Calculated properties

Calculations on orthorhombic ZnPb3STeSe2 (space group Amm2, #38) with DFT-PBEsol (remark: doubtful: it relaxed to a cell whose proportions differ from the given one's by over 8%) yield a mean atomic volume of 28 Å³ per atom.

Calculations on tetragonal NiK2Sr2O2Se2 (space group I4/mmm, #139) with r²SCAN+rVV10 yield a mean atomic volume of 21 Å³ per atom.